Computed values

With r2SCAN+rVV10, we obtain for tetragonal Cs₂K₇O₃I₃ (P4/mmm, no. 123) an enthalpy of formation of -1.42 eV per atom.
Calculations on K2NaGaP2 (Ibam) with r2SCAN+rVV10 yield an enthalpy of formation of -0.60 eV per atom.
With DFT (r2SCAN), we obtain for cubic zinc platinum oxide Zn₂Pt₃O₈ (P4₃32, no. 212) an enthalpy of formation of -0.87 eV per atom.
With r2SCAN+rVV10, we obtain for tetragonal calcium platinum phosphide CaPt₃P (P4/nmm, no. 129) an enthalpy of formation of -0.94 eV per atom.